Calculated properties

r2SCAN+D3(BJ) gives a 2D slab of NbGeTe$_{4}$ in Cmc2$_{1}$, orthorhombic (1L) a work function of 4.48 eV.